Computed values

Formula, Space group, Case, expt., Theory, Remark, Result
Zr3N4 (zirconium nitride), R-3m, -, "Zr3N4 (cubic (c-Zr3N4), I-43d): band gap 1.6 eV", mBJ, -, calculated smallest direct gap 1.637 eV
SnPtS4 (tin platinum sulfide), Imma, at the lattice parameters of SnPtSe4, -, r2SCAN meta-GGA, -, calculated smallest direct gap 1.483 eV
Ba3SrAg4S6 (barium strontium silver sulfide), Cm, -, -, r2SCAN meta-GGA, -, calculated smallest direct gap 1.796 eV
PtSn2S5Se, P3m1, -, -, DFT-LDA, doubtful: the gap is so narrow that the bands may be crossed or inverted, calculated smallest direct gap 0.958 eV
NbS2F2, P-1, at 2 GPa, -, HSE06+D3(BJ), -, calculated smallest direct gap 2.697 eV
BaTiS3 (barium titanium sulfide), R-3c, at the lattice parameters of BaHfS3, "unstrained BaTiS3 (hexagonal, P63cm): band gap 0.3 eV (approximate value)", HSE06 hybrid DFT, -, calculated smallest direct gap 0.840 eV
NaZnAsO4, I-4, +1% uniaxial strain along [100], -, HSEsol, -, calculated smallest direct gap 5.098 eV
InGa3Al4As8 (indium gallium aluminum arsenide), R3m, at the lattice parameters of InGa3Al4P8, -, DFT-LDA, -, calculated smallest direct gap 0.864 eV
Ba2LaVO6, Fm-3m, -, -, MGGAC, -, calculated smallest direct gap 2.117 eV
NaLuS2, R-3m, -1.5% biaxial strain in the (0001) plane, -, HSE06 hybrid DFT, -, calculated smallest direct gap 4.180 eV
ScAlN2 (scandium aluminum nitride), P-4m2, biaxially strained by -2% in the (001) plane, -, DFT-LDA, -, calculated smallest direct gap 2.878 eV
Na2HgSiS4, I-42m, -4.5% [110] uniaxial strain, -, HISS, -, calculated smallest direct gap 3.374 eV; strain energy 11.38 meV atom⁻¹; uniaxial tensile stress (negative in compression) -3.398 GPa
Cd2Mg2SeTe3, Pmm2, -, -, TPSSh, -, calculated smallest direct gap 2.043 eV
BaVSbO6, P312, -, -, GW (G₀W₀@r2SCAN), -, calculated smallest direct gap 3.372 eV
Al5BN6, P31m, +1% [0001] uniaxial strain, -, HSE06 hybrid DFT, -, calculated smallest direct gap 5.993 eV
Li2TaBiO6 (lithium tantalum bismuth oxide), R3, biaxially strained by +1.5% in the (0001) plane, -, r2SCAN+rVV10, -, calculated smallest direct gap 2.274 eV